Calculated properties

## amorphous In-Ga-Zn oxide (In:Ga:Zn = 2:1:3), O atom (of a hydroxyl; neighbours In at 2.17 Å (which has 6 O), In at 2.28 Å (6 O), In at 2.46 Å (4 O); H at 1.051 Å; 1.05 Å from the defect) at interstitial H (charge -1; as a hydroxyl; nearest metals Zn at 2.4 Å, Zn at 2.5 Å, In at 2.6 Å, In at 2.6 Å and In at 2.7 Å)
r2SCAN meta-GGA results
remark: not checked against measurements; a learned potential made the glass; metals trap two of the electrons, and in HSE06 such forms are almost never as stable as charge +1; includes a lasting rearrangement of the glass; without the cell's charged background, about 0.2 eV higher per unit of positive charge; with the core hole its sign may differ
initial-state O 1s binding-energy shift (relative to its element's mean in the defect-free film): 0.24 eV
initial-state O 1s binding-energy shift (relative to the same atom without the defect): -0.24 eV

## beta-N4Si3, Os_Si center, net magnetization 2 μB (q = -4), 1 μB (q = -5), metastable geometry for q = -5
r2SCAN meta-GGA results
remark: one charge is never the lowest (negative U); the spin is unsure; an unsure charge correction; such barriers missed their lab check, and real ones can be far lower
classical capture barrier from the configuration-coordinate curves (electron capture at charge -4): 0.12 eV
Marcus capture barrier (electron capture at charge -4): 0.09 eV

## ClF3/(2×2)-O/Ir(111) with a quarter monolayer of fcc-site O, non-dissociative adsorption, θ = 0.98 nm⁻²
r²SCAN+rVV10 results
remark: partly dissociated, with a bond stretched by over 18%; at best metastable, as a reacted form is lower in r2SCAN+rVV10
shortest bond from adsorbate F to surface Ir: 2.06 Å
largest change in Cl-F bond length on adsorption: 0.427 Å

## Ga2O3 with an amorphous structure, Ga atom (bonded to 4 O; to 5 O without the defect; 3.95 Å from the defect) at an O vacancy (charge 0; the missing O was bonded to 3 Ga; nearest metals Ga at 1.7 Å, Ga at 1.9 Å, Ga at 3.1 Å, Ga at 3.2 Å and Ga at 3.7 Å)
LAK on r²SCAN geometries results
remark: such values missed their lab check; a learned potential made the glass; includes a lasting rearrangement of the glass
quadrupole coupling C_Q of ⁷¹Ga: -22.6 MHz

## Ru (0001), bare, HfCl4 adsorbed on a full inhibitor layer of methanesulfonic acid (bound by MeSO3H → CH3SO3* + ½ H2; 5.7 per nm²), surface cell area 1.57 nm²
rev-vdW-DF2//r²SCAN+rVV10 results
remark: not checked against measurements
molecular adsorption energy (negative if bound): -1.42 eV

## Si2H6* + Br* reaction yielding SiH3SiH2* + HBr* on the Si-terminated (021) face of TiSi2 in the C49 structure (axis convention a < c < b)
RPBE//rev-vdW-DF2 results
remark: not checked against measurements
reaction energy (each species adsorbed separately): 0.51 eV

## diamond-cubic Ge (Fd-3m), Ta_Ge center, q = -1, spin state 2S = 2
DFT (PBEsol) results
remark: from a small supercell, whose images affect the defect strongly; the host's gap nearly or wholly closes in this functional; sensitive to a small gap between the defect's levels
stretching force constant between Ta and Ge (the 4 nearest Ge): 9.8 eV/Å²

## zinc-blende InSb (F-43m), F_i center
r²SCAN+rVV10 results
Bader charge of the F atom (defect charge -1): -0.86 e

## W2 supported on H-capped Si(110), with a single H atom per top-layer Si atom, putative global minimum, including any reaction with the surface
DFT (PBEsol) results
remark: the same calculation in r2SCAN+rVV10 missed its lab check; it reacts with the surface, and a lower structure may well be missing
binding energy per atom against isolated adatoms (positive if bound): 0.21 eV
energy per atom relative to the bulk metal: 2.65 eV
binding energy per atom against free atoms (positive if bound): 6.50 eV

## single Cl-for-O substitution in an amorphous oxide with cation composition In:Ga:Zn = 2:1:2, EF = E_CBM, chemical potentials from ½Cl2 and ½O2, O site with bonds of 1.88 Å to Zn, 2.07 Å to Ga, and 2.16 and 2.34 Å to In before substitution
HSE06 (relaxed in HSE06) results
remark: a learned potential made the glass; not checked against measurements; one site in one model
formation energy (charge +1): 1.99 eV

## the reaction CH3NHCCH* → CH3NCCH* + H* on Al/Co-terminated CoAl(110)
r²SCAN+rVV10//rev-vdW-DF2 results
remark: the same calculation in rev-vdW-DF2 missed its lab check; the slab's lower magnetic state isn't used
activation barrier from the adsorbed reactant: 0.86 eV
energy of the transition state relative to the gas-phase reactant: -2.85 eV

## hydroxylated monoclinic HfO2(-111), with 2.3 terminal OH and 2.3 bridging OH per nm², O atom (in C5H13O2Si; bonded to C and Si, and to Hf of the surface; one of 2 alike) of the adsorbed product of the step O-H* + Si(nPr)(OMe)3 → O-Si(nPr)(OMe)2* + MeOH, coverage 0.76 per nm²
HSE06 ΔSCF on r²SCAN+rVV10 geometries results
remark: not checked against measurements; the product may have lower forms
core-level O 1s binding-energy shift (relative to O bonded to C and Si in gaseous Si(nPr)(OMe)3): -0.49 eV

## aqueous conversion of [Hf(H3SiO4)(OH)5]²⁻ (octahedral, singlet, ligand bound by 1 O, protonated at O ×3) to [Hf(H2SiO4)(OH)4]²⁻ (octahedral, singlet, ligand bound by 2 O, protonated at O ×2), balanced by liquid water; ligand, in any protonation state: silicate
LC-ωPBE-D3(BJ)/SMD//B3LYP-D4 with no outer waters results
remark: not checked against measurements
standard Gibbs energy change at 25 °C: 13.0 kJ/mol

## clean c-TaN(100) with a distorted structure, O atom (bonded to H and C, and to Ta of the surface; donating an H bond to O) of intact adsorbed hexafluoroacetylacetone (enol), at a coverage of 0.65/nm²
r²SCAN ΔSCF on r²SCAN+rVV10 geometries results
remark: not checked against measurements; the thin slab distorts; the surface is metastable, as it has a lower form; the slab is probably too thin, so it may be 0.4 eV off
core-level O 1s binding-energy shift (relative to O bonded to H and C in gaseous Hhfac, after adding the adsorbate-free surface's work function): -3.35 eV
initial-state part of the O 1s shift (relative to O bonded to H and C in gaseous Hhfac, after adding the adsorbate-free surface's work function): -0.93 eV
final-state (screening) part of the O 1s shift (relative to O bonded to H and C in gaseous Hhfac, after adding the adsorbate-free surface's work function): -2.42 eV

## amorphous SiO2 (4.1 OH per nm²) that has undergone O-H* + MoO2Br2 → O-MoO2Br* + HBr, H2 adsorbed, surface cell area 1.45 nm²
ωB97M-V//r²SCAN+rVV10 results
remark: not checked against measurements; one patch of a glass that a learned potential made; the slab has a lower form
molecular adsorption energy (negative if bound): -0.14 eV

## SiH2Cl2 adsorbed on bare Cu(111), coverage 1.14 per nm², intact
rev-vdW-DF2 results
shortest bond from adsorbate Si to surface Cu: 2.35 Å

## InGaZnO4 with an amorphous structure, Ga atom (neighbours O at 1.82, 1.84 and 1.87 Å; H at 1.59 Å; nearest metal In at 2.87 Å; 1.59 Å from the defect) at an O vacancy holding one H (charge -1; as H on metal; the missing O was bonded to 1 In, 2 Ga and 1 Zn; nearest metals Ga at 1.8 Å, Ga at 2.1 Å, In at 2.3 Å, Zn at 2.4 Å and In at 3.7 Å)
HSE06 on r²SCAN geometries results
remark: such values missed their lab check; a learned potential made the glass; metals trap two of the electrons, and in HSE06 such forms are almost never as stable as charge +1
quadrupole coupling C_Q of ⁷¹Ga: 17.0 MHz
field-gradient asymmetry η: 0.63

## wurtzite Al0.75Sc0.25N with Ga on 25% of the cation sites, stress-free, one quasi-random Al24Sc12Ga12N48 cell, lowest unconstrained path found for polarization reversal in 48 formula units
DFT-LDA results
remark: not checked against measurements
switching barrier: 81.7 meV per formula unit

## the aqueous cleavage of the Si-N bond of Si(NH2)3-N(SiH3)2 (a cluster model of silicon nitride) by water (helped by HF), 3 further explicit waters, etchant at 1 mol/L, associative path
LC-ωPBE-D3(BJ)/SMD//B3LYP-D4 results
remark: this method missed its lab check; probably overstates the barrier, as another protonated group would leave first; ωB97M-V's Si-N barriers are far below those from measured etch rates
Gibbs energy barrier at 25 °C (largest rise from the reactants or any minimum reached first): 86.4 kJ/mol
log10 of the Eyring rate per bond in s⁻¹ (25 °C, 1 mol/L of etchant): -2.3

## CH3NH2 on the Al/Sc-terminated (111) surface of Al3Sc
rev-vdW-DF2 results
remark: this method missed its lab check
adsorption energy (negative if bound): -1.16 eV
formation energy (against CH4(g), NH3(g) and H2(g)): -0.12 eV

## pyridine adsorbed on fluorinated wurtzite ZnO(10-10), with 11.9 F per nm², non-dissociative adsorption, θ = 0.75 nm⁻²
HSE06-D3//r²SCAN+rVV10 results
remark: not checked against measurements; the surface is metastable, as it has a lower form; a bond of the surface opens
adsorption energy (negative if bound): -1.54 eV

## aqueous Ge–Si oxidation reaction between H2O2 and the GeH(SiH3)F–SiH3 molecular cluster model of SiGe, 3 additional explicit water molecules, 1 M etchant, stepwise oxidation
ωB97M-V/C-PCM//B3LYP-D4 results
remark: this method missed its lab check; in ωB97M-V/SMD it lies below a neighboring minimum, so is no barrier from that side
Gibbs energy of the first transition state relative to the separated reactants (Si-O forms and 2 H transfers, 25 °C): 80.8 kJ/mol

## the reaction COOH* → CO* + OH* on Pt(111)
optB88-vdW//rev-vdW-DF2 results
remark: the same calculation in rev-vdW-DF2 missed its lab check
activation barrier from the adsorbed reactant: 0.54 eV

## bare bixbyite Y2O3(111), ligand transfer O* + Hacac → O-H* + acac*, which hands acac to a top Y atom (originally bonded to 5 O), 1.94 nm² cell
transition-state theory on ωB97M-V//r²SCAN+rVV10 results
remark: not checked against measurements; a lower path may exist
log10 of the rate constant of crossing the barrier in s⁻¹ (from the adsorbed state, 150 °C): 11.5
log10 of the rate constant of crossing the barrier in s⁻¹ (from the adsorbed state, 250 °C): 11.8
log10 of the rate constant of crossing the barrier in s⁻¹ (from the adsorbed state, 350 °C): 12.0